Calculated properties

compound, space group, method, magnetic moment per atom [μB/atom]
Mo2O3, Pbcn, r²SCANh, 0.00
Co2Zn3, I4/mmm, r²SCAN+rVV10, 0.59